First-principles data

At the HISS level, a Ge dangling bond (backed by two Si and one Ge) with added OH near the interface of SiO2 on relaxed Si0.75Ge0.25(001) (0.9 Å into the Si0.75Ge0.25 from interface 1) (remark: one site in one model; one charge is only metastable; a lower structure may be missing; the passivant also bonds to other atoms; its rebonding leaves an atom further out short of a bond; the same calculation in HSE06 missed its lab check) shows a transition level above valence band of Si0.75Ge0.25 (+2/+1) of -0.09 eV, a transition level above valence band of Si0.75Ge0.25 (+2/0) of -0.16 eV and a transition level above valence band of Si0.75Ge0.25 (+1/0) of -0.24 eV.

According to HSE06, a Ge vacancy near the interface of HfO2/SiO2 on Si0.75Ge0.25(001) strained to Si (3.1 Å into the Si0.75Ge0.25 from interface 4, the lower (001) face of Si0.75Ge0.25 against SiO2, at a site bonded to 2 Ge + 2 Si) (remark: one site in one model; not converged with the cell's size; this method missed its lab check) has a transition level above valence band of Si0.75Ge0.25 (-1/-2) of 0.66 eV, a transition level below conduction band of Si0.75Ge0.25 (-1/-2) of 0.25 eV, a transition level above valence band of amorphous HfO2 (-1/-2) of 4.16 eV, a transition level below conduction band of amorphous HfO2 (-1/-2) of 1.40 eV, a transition level above valence band of amorphous SiO2 (-1/-2) of 4.72 eV and a transition level below conduction band of amorphous SiO2 (-1/-2) of 2.75 eV.